| Formula | Space group | Case | Functional | Result |
|---|---|---|---|---|
| K2ReCl3Br3 | R3m | +1.5% shear strain between [0001] and [1-100] | DFT (PBE) | largest local magnetic moment (spin contribution) 2.203 Bohr magnetons; total energy per atom referenced to zero strain 0.128 meV per atom; shear stress τ 0.085 GPa |
| ReSnS₂Se₂ | P6̄m2, hexagonal | - | r2SCAN meta-GGA | density of states N(E) averaged over approximately E_F ± 0.2 eV 0.504 states/eV per atom |